[r2SCAN meta-GGA] Bi3Ga4SbS8 in R-3m: formation energy from the elements = -0.29 eV per atom
[HSE06 hybrid DFT] ordered Mo0.5W1.5Ru5Cu in Imm2: formation energy from the elements = 0.01 eV per atom
[r2SCAN meta-GGA] Be2Cd3SSe4 in Imm2: formation energy from the elements = -0.78 eV per atom
[SG4] Pd3Te2 (palladium telluride) in R32 (remark: doubtful: it includes the strain energy of another functional's geometry): formation energy from the elements = -0.39 eV per atom
[HSE06 hybrid DFT] Ba2CuO3 (barium copper oxide) in Immm (remark: doubtful: it includes the strain energy of another functional's geometry): formation energy from the elements = -1.95 eV per atom
[PET-MAD-S 1.6+D3(BJ) (machine-learned potential)] BiSbSTe2, nanosheet: formation energy from the elements = -0.24 eV per atom
[r2SCAN meta-GGA] YVGe (yttrium vanadium germanide) in P4/nmm: formation energy from the elements = -0.67 eV per atom
[r2SCAN meta-GGA] intermetallic MnPt2Zn8 in Immm (remark: not the ground state): formation energy from the elements = -0.31 eV per atom
[SCAN+rVV10] BaGe7As10P2 in P-1 (remark: doubtful: it includes the strain energy of another functional's geometry): formation energy from the elements = -0.19 eV per atom
[MACE-MPA-0 (machine-learned potential)] V3Mo2Ru in P4/mmm: formation energy from the elements = -0.22 eV per atom
[MS2] Cd4Sn2Se3S5 in Pm (remark: doubtful: it includes the strain energy of another functional's geometry): formation energy from the elements = -0.51 eV per atom
[r²SCAN+rVV10] MnRhNiGa in F-43m (remark: doubtful: it includes the strain energy of another functional's geometry): formation energy from the elements = -0.55 eV per atom